DFT results

| formula | space group | case | theory | result |
|---|---|---|---|---|
| Mn2Ga2Sn3Si2 | I4/mmm | double counting: fixed, bands: pbesol, kelvin: 600 | PBEsol+DMFT at 600 K with a fixed double counting, paramagnetic | paramagnet's gap by DMFT 0.0 eV; mass enhancement by DMFT 1.24; electronic heat capacity coefficient γ by DMFT, per formula unit 17.2 mJ/(mol K²); lasting local moment by DMFT 0.31 μB; largest instantaneous local moment along one axis by DMFT 1.84 μB |
| CaMgV2O4 | R-3m | - | r2SCAN+U | magnetic moment 0.00 μB per atom |
| K4(OCN)Br3 | Pnma, no. 62 | - | SCAN | volume 29.0 Å³ per atom |
| CuAu3Te4 | P-43m, no. 215 | - | r2SCAN+rVV10 | density 8.63 g/cm³; cohesive energy 3.16 eV/atom; states at Fermi level 0.702 per eV per atom |
| K9ZrTi8Te18 | C2, no. 5 | - | DFT-r2SCAN | magnetic moment 0.25 μB per atom |
| Sr3O2(SO4) | P2_1/m, no. 11 | - | DFT-r2SCAN | density 4.24 g/cm³; energy above competing phases 46 meV/atom; cohesive energy 5.14 eV/atom |
| ordered CuZr0.5Ti0.5O3 | C2/c, no. 15 | - | DFT-r2SCAN | volume 11.2 Å³ per atom |
| La6Mg5Ti5O24 | P-1 | (010) surface | DFT-r2SCAN | surface energy 1.22 J/m² |